First-principles data

crystal & system & functional & Mo–F distance (bond broken in the reaction) [Å] & Mayer bond order of the Mo–F bond broken in the reaction & H–N distance (bond broken in the reaction) [Å] & Mayer bond order of the H–N bond broken in the reaction & Mo-N bond distance (bond that forms during the reaction) [Å] & Mayer bond order of the Mo–N bond formed in the reaction \\
\hline
reactant complex of the protolysis reaction MoO$_2$F$_2$ + (CH$_3$)$_3$CNH$_2$ → MoO$_2$((CH$_3$)$_3$CNH)F + HF in the gas phase & in the singlet electronic state & ωB97X-D3(BJ) & 1.90 & 0.72 & 1.02 & 0.95 & 2.28 & 0.45 \\